Compound	Space group	Case	Theory	Remark	Result
ScMnCo4	F-43m	-	r2SCAN	-	DOS near EF (about ±0.2 eV) 0.943 states/eV per atom; spin polarization P close to the Fermi level -73.26 %; largest atomic spin magnetic moment 3.850 Bohr magnetons
La4RuCu	Cmmm	-	mBEEF	-	DOS near EF (about ±0.2 eV) 1.147 states/eV per atom
VF2Cl2	P2/c	at 4.5 GPa	rVV10	doubtful: two programs disagree under rVV10	DOS near EF (about ±0.2 eV) 0.657 states/eV per atom
VFe3	Pm-3m	-	PBEsol	doubtful	DOS near EF (about ±0.2 eV) 0.949 states/eV per atom; avg. Fermi velocity vF 3.677 10⁵ m/s; spin polarization P close to the Fermi level -35.03 %; largest atomic spin magnetic moment 1.091 Bohr magnetons
PtAg3Zn4	P4/mmm	-	HISS+SOC	-	DOS near EF (about ±0.2 eV) 0.211 states/eV per atom
NiAs-type TiAs	-	at p = 6 GPa	LDA	-	DOS near EF (about ±0.2 eV) 0.755 states/eV per atom; avg. Fermi velocity vF 3.219 10⁵ m/s
CoNi3Mn2	P2/m	-	optB88-vdW	not the ground state	DOS near EF (about ±0.2 eV) 1.300 states/eV per atom; spin polarization P close to the Fermi level 19.16 %; largest atomic spin magnetic moment 2.304 Bohr magnetons
CaIrCoSi2	I-4m2	-	r2SCAN	-	DOS near EF (about ±0.2 eV) 0.303 states/eV per atom
TiSeTe	P3m1	-	mBEEF	-	DOS near EF (about ±0.2 eV) 0.360 states/eV per atom; avg. Fermi velocity vF 3.324 10⁵ m/s
Hf2ZrNbN4	Pmmm	-	HSE06	-	DOS near EF (about ±0.2 eV) 0.315 states/eV per atom
VGa3	I4/mmm	-	PBEsol	-	DOS near EF (about ±0.2 eV) 0.251 states/eV per atom; avg. Fermi velocity vF 2.280 10⁵ m/s; G_Hill 90.10 GPa; Hill-averaged Young's modulus 219.7 GPa; single-crystal elastic constant C11 244.5 GPa; single-crystal elastic constant C12 102.5 GPa
InAl3N2As2	P3m1	-	SOGGA	-	DOS near EF (about ±0.2 eV) 0.093 states/eV per atom
ZrAuGa	P6_3/mmc	-	PBEsol	-	DOS near EF (about ±0.2 eV) 0.748 states/eV per atom; structural energy difference relative to the F-43m form -46.02 meV atom⁻¹
PdNi2InSb	P3m1	at p = 7.5 GPa	r2SCAN	-	DOS near EF (about ±0.2 eV) 0.481 states/eV per atom
TiAl2	Cmmm	+2.25% shear strain between [100] and [001]	PBEsol	-	DOS near EF (about ±0.2 eV) 0.443 states/eV per atom; strain energy per atom 2.493 meV atom⁻¹; shear stress component 2.291 GPa
Au2PdSn	R3m	on the lattice of Au2CuSn	TM	-	DOS near EF (about ±0.2 eV) 0.388 states/eV per atom; avg. Fermi velocity vF 8.559 10⁵ m/s
MoTaSe4	P-6m2	fixed MoVSe4 cell	LDA	-	DOS near EF (about ±0.2 eV) 0.479 states/eV per atom
ZrRu4Zn2Ge	P4/mmm	-	HSEsol	-	DOS near EF (about ±0.2 eV) 0.633 states/eV per atom
SrCuGa	P4/nmm	fixed SrRhGa cell	r2SCAN	-	DOS near EF (about ±0.2 eV) 0.669 states/eV per atom; orientationally averaged unscreened plasma frequency 4.348 eV; in-plane Drude plasma frequency 5.007 eV; bare c-axis plasma frequency ωp,c 2.563 eV; bulk resistivity × MFP, directional mean 14.10 10⁻¹⁶ Ω m²; ρ0λ within the basal plane 10.69 10⁻¹⁶ Ω m²
La4Hg3Zn	P4/mmm	at p = 8 GPa	vdW-DF3-opt1	-	DOS near EF (about ±0.2 eV) 0.913 states/eV per atom
Au2SbCuIn2	P-4m2	-	WC	-	DOS near EF (about ±0.2 eV) 0.326 states/eV per atom
MgLaPt2P2	P-3m1	-	N12	-	DOS near EF (about ±0.2 eV) 0.318 states/eV per atom; G_Hill 31.90 GPa; Hill-averaged Young's modulus 86.88 GPa; single-crystal elastic constant C11 246.2 GPa; single-crystal elastic constant C12 141.9 GPa; single-crystal elastic constant C13 78.20 GPa
ScAg2Zn3	P6/mmm	fixed ScPd2Zn3 cell	HSE06	-	DOS near EF (about ±0.2 eV) 0.361 states/eV per atom
PtZrSe3Te	P3m1	-	rVV10	-	DOS near EF (about ±0.2 eV) 0.200 states/eV per atom; G_Hill 24.04 GPa; Hill-averaged Young's modulus 59.98 GPa; single-crystal elastic constant C11 111.1 GPa; single-crystal elastic constant C12 30.64 GPa; single-crystal elastic constant C13 21.29 GPa
AuCu2Al	Pmmm	-	LDA	-	DOS near EF (about ±0.2 eV) 0.318 states/eV per atom; avg. Fermi velocity vF 9.266 10⁵ m/s
V3Mo5	P4/mmm	at p = 12 GPa	PBEsol	doubtful: the average over energy may be far from the value at the Fermi level itself, and can even change the other way	DOS near EF (about ±0.2 eV) 0.537 states/eV per atom
ZrCu2Sn	Fm-3m	-	PBEsol+SOC	-	DOS near EF (about ±0.2 eV) 0.426 states/eV per atom; avg. Fermi velocity vF 4.747 10⁵ m/s; G_Hill 31.63 GPa; Hill-averaged Young's modulus 87.80 GPa; single-crystal elastic constant C11 155.5 GPa; single-crystal elastic constant C12 118.1 GPa
WMoSi2C4	P3m1	-	WC	-	DOS near EF (about ±0.2 eV) 0.388 states/eV per atom
TiMo3CN3	Pm-3m	fixed TiNb3CN3 cell	LAK	-	DOS near EF (about ±0.2 eV) 0.685 states/eV per atom
PtAlSn	F-43m	-	PBEsol	-	DOS near EF (about ±0.2 eV) 0.354 states/eV per atom; avg. Fermi velocity vF 9.572 10⁵ m/s; G_Hill 36.01 GPa; Hill-averaged Young's modulus 98.63 GPa; single-crystal elastic constant C11 169.0 GPa; single-crystal elastic constant C12 104.2 GPa
AlB2-type NbB2	P6/mmm	+0.8% biaxial strain in the (10-10) plane	MS2	-	DOS near EF (about ±0.2 eV) 0.351 states/eV per atom; avg. Fermi velocity vF 8.308 10⁵ m/s; strain energy per atom 2.264 meV atom⁻¹; ⟨σ∥⟩ (tension positive) 5.069 GPa
MoNiSi2	P4/nmm	-	PBEsol	-	DOS near EF (about ±0.2 eV) 0.233 states/eV per atom; G_Hill 117.1 GPa; Hill-averaged Young's modulus 296.2 GPa; single-crystal elastic constant C11 332.6 GPa; single-crystal elastic constant C12 176.7 GPa; single-crystal elastic constant C13 137.8 GPa